Computed values

C12H4F4I2N2 (P-1, no. 2) by r²SCAN+rVV10 -> m_e* 6.00 m₀
ordered CaGa2.5Al1.5 (P-4m2, no. 115) by DFT (r2SCAN) -> product of resistivity and electron mean free path along the least favourable axis 76.2 ×10⁻¹⁶ Ω m²
BaMgZnBi2 (P3m1, no. 156) by r²SCAN+rVV10 -> real part of the dielectric function at 633 nm 16, ε_2 at 633 nm 14
Hf2InC MAX phase (P6_3/mmc, no. 194) by DFT (r2SCAN) -> occupation n_5d per Hf atom 2.9, band center ε_5d − E_F of occupied Hf states -2.76 eV, occupation n_5s per In atom 1.1, band center ε_5s − E_F of occupied In states -5.44 eV, occupation n_5p per In atom 2.2, band center ε_5p − E_F of occupied In states -2.57 eV